First-principles data

## Mn2Ti7 (C2/m)
DFT-PBEsol results
bulk elastic modulus: 137 GPa

## TiHfSi2 (C2)
DFT-r2SCAN results
bulk elastic modulus: 156 GPa

## Os2SrO6 (P-31m)
SevenNet-l3i5 (machine-learned potential) results
bulk elastic modulus: 82 GPa

## W4V8Zr4CN7 (Fmm2)
MACE-MPA-0 (machine-learned potential) results
bulk elastic modulus: 249 GPa

## BiCdCu (F-43m)
DFT-PBEsol results
bulk elastic modulus: 72 GPa

## SnPtS (Pca21)
SevenNet-0 (machine-learned potential) results
bulk elastic modulus: 121 GPa

## Nb2TiSi3Ge3 (C2)
PET-OMat-S (machine-learned potential) results
bulk elastic modulus: 146 GPa

## NaBC (P-6m2)
PET-OMAD-S (machine-learned potential) results
bulk elastic modulus: 193 GPa